Calculated properties

When Ga2O3 in R-3 (+1.2% uniaxial strain along [0001]) is calculated with GGA-PBEsol, the average Poisson strain is -0.195 %.

When wurtzite ZnO in P63mc (-2% uniaxial strain along [0001]) is calculated with GGA-PBE, the average Poisson strain is 0.643 %.